- bilayer HfTeSe: r²SCAN+rVV10 normal stiffness 53.6 GPa/nm, shear stiffness 17.0 GPa/nm, gap between the layers' outermost nuclei 3.24 Å